diffusion of the interstitial O along the Σ5 (310)[001] symmetric tilt grain boundary in CsCl-type RuAl by RPBE (remark: not checked against measurements) → segregation energy from the same defect in bulk RuAl (negative if bound) -1.74 eV